DFT results

formula & space group & case & method & remark & result \\
\hline
W2VTiN2 & Imm2 & - & r2SCAN & - & volume 11 Å³ per atom \\
Ti2Mo2C3 & C2/m & on the lattice of Ti2Cr2C3 & MACE-MPA-0 (machine-learned potential) & - & lowest optical phonon at the zone centre (negative if imaginary) 177.7 cm⁻¹ \\
WMn2Pt & P4/mmm & - & SOGGA11 & - & density of states within about 0.4 eV of the Fermi level 0.976 states/eV per atom; spin polarisation near the Fermi level -15.98 %; largest spin moment on one atom 0.886 μB \\
B3P2Sb & Imm2 & +2.4% uniaxial strain along [100] & PBEsol & - & computed band gap 0.5 eV \\
PdPtHfSc & F-43m & - & HSE06 & - & density of states within about 0.2 eV of the Fermi level 0.578 states/eV per atom; mean Fermi velocity 6.145 10⁵ m/s \\
VZrSe2Te2 & P2/m & - & M06-SX & - & computed band gap 0.0 eV \\
Ba4SiGeO8 & Pmn21 & at 8 GPa & HSE06 & - & computed smallest direct gap 6.676 eV \\
W3Nb3Ge2Si & P-62m & - & MACE-MPA-0 (machine-learned potential) & - & elastic constant C44 94.60 GPa; Poisson's ratio (Hill average) 0.329; longitudinal speed of sound in a polycrystal 5.481 km/s; transverse speed of sound in a polycrystal 2.770 km/s; elastic Debye temperature 367.3 K \\
MgSiAsP & I212121 & - & HSE06 & - & computed smallest direct gap 1.890 eV \\
VTaZnO6 & P1 & +2% biaxial strain in the (001) plane & PBEsol & - & volume 15 Å³ per atom \\
HgCs4P2 & R-3m & - & evGW0@r2SCAN & - & computed smallest direct gap 1.914 eV \\
LiMgCa & I4mm & - & LDA & - & formation energy -0.1 eV per atom \\
Co2MoTi & Cmmm & - & PBEsol & - & computed band gap 0.0 eV \\
Ti4N & Pm-3m & on the lattice of Zr4N & MVS & - & density of states within about 0.2 eV of the Fermi level 0.961 states/eV per atom; spin polarisation near the Fermi level -31.99 %; largest spin moment on one atom 0.980 μB \\
AgPd3Hf2 & P4mm & +1% uniaxial strain along [001], other dimensions held & HSE06 & - & density of states within about 0.2 eV of the Fermi level 0.279 states/eV per atom; energy relative to the unstrained cell 1.375 meV/atom; uniaxial stress, positive in tension 2.407 GPa \\
LuCuO2 & R-3m & - & LDA (VWN) & - & computed band gap 2.3 eV \\
AuIr2 & Fd-3m & - & HSE06 & - & computed band gap 0.0 eV \\
Al2Co3Mn & P4/mmm & - & PBEsol & - & volume 11 Å³ per atom \\
Al2La2Se3S & Pm & - & mBJ & - & hole mass (harmonic mean over directions) 0.552 m_e \\
W2GeP & P4mm & - & PBEsol+SOC & - & density of states within about 0.2 eV of the Fermi level 0.339 states/eV per atom; mean Fermi velocity 5.039 10⁵ m/s \\
CaYIr2Ga & Imm2 & - & r2SCAN & - & formation energy -0.8 eV per atom \\
TiSrF5 & C2/c & - & PET-OMat-S (machine-learned potential) & without LO-TO splitting & highest zone-center phonon 559 cm⁻¹ \\
B2NP & P3m1 & +1.5% biaxial strain in the (11-20) plane & WC & - & computed band gap 0.2 eV \\
GaCu2Si & P4/mmm & - & PBEsol & - & resistivity times mean free path, ρλ (along c) 8.672 10⁻¹⁶ Ω m² \\